{"formula": "tetragonal Th3NpO4Se4", "sg": "I4mm, #107", "xc": "r²SCAN", "remark": "doubtful: it includes the strain energy of another functional's geometry", "energy of mixing from NpOSe and ThOSe in the P4/nmm structure [meV/atom]": 17.06}